First-principles data

cubic perovskite BaNbO3 (space group Pm-3m) / r²SCAN / contrast of the reflectance between polarisations at 633 nm 0 points / redness a* less yellowness b* 35.6
La2NF (space group R-3m, no. 166) / r²SCAN / contrast of the reflectance between polarisations at 633 nm 2 points / mean ε2 of the transitions between bands from 800 to 2500 nm 25.9 / mean absorption of a small sphere in water from 700 to 1350 nm 6.4 μm² per μm³ / mean absorption of a small sphere in water from 400 to 700 nm 46.2 μm² per μm³
Ti4O5 (space group I4/m, no. 87), wavelength: 633, thickness: 10 / r²SCAN / contrast of the reflectance between polarisations at 633 nm 4 points
MgTaN2 (space group I4_1/amd, no. 141) / r²SCAN / contrast of the reflectance between polarisations at 633 nm 53 points
SrNbO3 (space group Pnma, no. 62) / r²SCAN / contrast of the reflectance between polarisations at 633 nm 5 points / mean ε2 of the transitions between bands from 800 to 2500 nm 0.3 / mean absorption of a small sphere in water from 700 to 1350 nm 51.9 μm² per μm³ / mean absorption of a small sphere in water from 400 to 700 nm 10.2 μm² per μm³
Cs3In2Sb2 (space group Immm, no. 71) / r2SCAN+rVV10 / contrast of the reflectance between polarisations at 633 nm 22 points
LiNd2S3 (space group C2/m) / r²SCAN / contrast of the reflectance between polarisations at 633 nm 4 points / mean ε2 of the transitions between bands from 800 to 2500 nm 1.2 / mean absorption of a small sphere in water from 700 to 1350 nm 28.6 μm² per μm³ / mean absorption of a small sphere in water from 400 to 700 nm 4.3 μm² per μm³
L21 Co2FeAl / r²SCAN / contrast of the reflectance between polarisations at 633 nm 0 points / mean ε2 of the transitions between bands from 800 to 2500 nm 3.7 / mean absorption of a small sphere in water from 700 to 1350 nm 6.7 μm² per μm³ / mean absorption of a small sphere in water from 400 to 700 nm 11.6 μm² per μm³
Cs2Li2As (space group I4/mmm, no. 139) / r²SCAN / contrast of the reflectance between polarisations at 633 nm 4 points
Sr3Fe2O7 (space group I4/mmm, no. 139) / r²SCAN / contrast of the reflectance between polarisations at 633 nm 11 points / mean ε2 of the transitions between bands from 800 to 2500 nm 6.0 / mean absorption of a small sphere in water from 700 to 1350 nm 11.5 μm² per μm³ / mean absorption of a small sphere in water from 400 to 700 nm 22.3 μm² per μm³
Ba3Nb4O12 (space group Im-3m) / r²SCAN / contrast of the reflectance between polarisations at 633 nm 0 points / redness a* less yellowness b* 17.4
YCI (space group C2/m, no. 12) / r²SCAN / contrast of the reflectance between polarisations at 633 nm 63 points
BaAgO2 (space group P4/mmm), wavelength: 633, thickness: 10 / GGA-PBEsol / contrast of the reflectance between polarisations at 633 nm 28 points / mean absorption of a small sphere in water from 400 to 700 nm 23.0 μm² per μm³ / mean absorption of a small sphere in water from 700 to 1350 nm 16.1 μm² per μm³ / mean ε2 of the transitions between bands from 800 to 2500 nm 0.7
KBaCu2Te4 (space group I4mm, no. 107) / r2SCAN+rVV10 / contrast of the reflectance between polarisations at 633 nm 22 points / redness a* less yellowness b* 41.9
Ca2YSe3 (space group P-3m1), wavelength: 633, thickness: 10 / GGA-PBEsol / contrast of the reflectance between polarisations at 633 nm 1 points
Sr2NbO4 (space group I4/mmm, no. 139) / r²SCAN / contrast of the reflectance between polarisations at 633 nm 8 points / mean ε2 of the transitions between bands from 800 to 2500 nm 1.8 / mean absorption of a small sphere in water from 700 to 1350 nm 27.4 μm² per μm³ / mean absorption of a small sphere in water from 400 to 700 nm 4.0 μm² per μm³
Y2BiO2 (space group I4/mmm) / r²SCAN / contrast of the reflectance between polarisations at 633 nm 64 points / mean ε2 of the transitions between bands from 800 to 2500 nm 1.4 / mean absorption of a small sphere in water from 700 to 1350 nm 2.94 μm² per μm³ / mean absorption of a small sphere in water from 400 to 700 nm 27.2 μm² per μm³
Sr4Nb3O10 (space group Pbca, no. 61), wavelength: 633, thickness: 10 / r²SCAN / contrast of the reflectance between polarisations at 633 nm 25 points / mean absorption of a small sphere in water from 400 to 700 nm 5.6 μm² per μm³ / mean absorption of a small sphere in water from 700 to 1350 nm 49.2 μm² per μm³ / mean ε2 of the transitions between bands from 800 to 2500 nm 9.6
Y3Te4 (space group C2/m, no. 12) / r2SCAN+rVV10 / contrast of the reflectance between polarisations at 633 nm 6 points / mean ε2 of the transitions between bands from 800 to 2500 nm 2.5 / mean absorption of a small sphere in water from 700 to 1350 nm 10.7 μm² per μm³ / mean absorption of a small sphere in water from 400 to 700 nm 7.2 μm² per μm³
TaNb2WS8 (space group Imm2, no. 44) / r²SCAN / contrast of the reflectance between polarisations at 633 nm 7 points
YZr2N3 (space group P-3m1) / r²SCAN / contrast of the reflectance between polarisations at 633 nm 6 points / mean ε2 of the transitions between bands from 800 to 2500 nm 17.4 / mean absorption of a small sphere in water from 700 to 1350 nm 2.2 μm² per μm³ / mean absorption of a small sphere in water from 400 to 700 nm 51.8 μm² per μm³
La4SbTe2 (space group I-42d, no. 122) / r2SCAN+rVV10 / contrast of the reflectance between polarisations at 633 nm 4 points / redness a* less yellowness b* 31.7
Sr3Rh2O7 (space group Ccce) / r²SCAN / contrast of the reflectance between polarisations at 633 nm 15 points / mean ε2 of the transitions between bands from 800 to 2500 nm 3.8 / mean absorption of a small sphere in water from 700 to 1350 nm 3.1 μm² per μm³ / mean absorption of a small sphere in water from 400 to 700 nm 20.1 μm² per μm³
La2YC6 (space group C2/m, no. 12) / r²SCAN / contrast of the reflectance between polarisations at 633 nm 10 points